Calculated properties

TiMoCr2C2 [P4mm, tetragonal] was studied in DFT (PBEsol), where its density of states N(E) averaged over approximately EF ± 0.2 eV equals 0.634 states/eV per atom.
Within DFT (PBEsol), V2CO [R-3m] (-1.5% biaxial strain in the (0001) plane) is found to have a density of states N(E) averaged over approximately EF ± 0.2 eV of 0.531 states/eV per atom, a mean Fermi speed of 4.062 10⁵ m/s, an elastic strain energy of 6.733 meV atom⁻¹ and an average of the two in-plane principal stresses (tension taken as positive) of -7.992 GPa.
PdNiGeSi [Pm, monoclinic] (biaxially strained by +4.5% in the (001) plane) was studied in DFT (PBE), where its density of states N(E) averaged over approximately EF ± 0.2 eV equals 0.295 states/eV per atom, its elastic strain energy equals 31.75 meV atom⁻¹ and its average of the two in-plane principal stresses (tension taken as positive) equals 7.144 GPa.
Within DFT (PBEsol), a 2D sheet of TiSeS (remark: doubtful) is found to have a density of states N(E) averaged over approximately EF ± 0.2 eV of 0.197 states/eV per atom.
Within DFT (LDA), rock-salt InSe [Fm-3m, cubic] is found to have a density of states N(E) averaged over approximately EF ± 0.2 eV of 0.490 states/eV per atom and a mean Fermi speed of 8.665 10⁵ m/s.
Mn3Sn [P6_3/mmc, hexagonal] (without spin polarization) was studied in LDA+SOC, where its density of states N(E) averaged over approximately EF ± 0.2 eV equals 2.457 states/eV per atom.
VWN2Se2 [P4/mmm, tetragonal] was studied in PBE+D3(BJ), where its density of states N(E) averaged over approximately EF ± 0.2 eV equals 0.669 states/eV per atom, its near-EF spin polarization equals 26.52 % and its maximum site-projected spin moment equals 0.976 μB.
Within DFT (r2SCAN), ordered TiTa0.5Nb0.5N2 [P2/m, monoclinic] (under an applied pressure of 12 GPa) is found to have a density of states N(E) averaged over approximately EF ± 0.2 eV of 0.404 states/eV per atom.
Y2MnCoO6 [P-6m2, hexagonal] (biaxially strained by +1% in the (11-20) plane) was studied in DFT (PBEsol) (remark: not the ground state), where its density of states N(E) averaged over approximately EF ± 0.2 eV equals 0.430 states/eV per atom, its near-EF spin polarization equals -69.88 %, its maximum site-projected spin moment equals 3.023 μB, its elastic strain energy equals 1.942 meV atom⁻¹ and its average of the two in-plane principal stresses (tension taken as positive) equals 2.581 GPa.
Hf3CN2 [P-3m1, trigonal] was studied in TPSS, where its density of states N(E) averaged over approximately EF ± 0.2 eV equals 0.267 states/eV per atom.
Within DFT (LDA), CuO [P6_3mc, hexagonal] (under an applied pressure of 2.5 GPa) is found to have a density of states N(E) averaged over approximately EF ± 0.2 eV of 1.056 states/eV per atom and a mean Fermi speed of 2.387 10⁵ m/s.
GaAlNSb [P3m1, trigonal] was studied in DFT (r2SCAN) (remark: doubtful), where its density of states N(E) averaged over approximately EF ± 0.2 eV equals 0.267 states/eV per atom and its mean Fermi speed equals 8.154 10⁵ m/s.